DFT results

r2SCAN meta-GGA predicts that an isolated Cu solute atom in ScHfW$_3$C$_5$ (space group Pmm2, no. 25) has a heat of solution of Cu of 3.38 eV, a heat of solution of Cu at saturation of 3.38 eV, a change of volume by one atom of Cu of 8.4 Å³ and an excess of the heat at saturation over that from the element of 0.00 eV.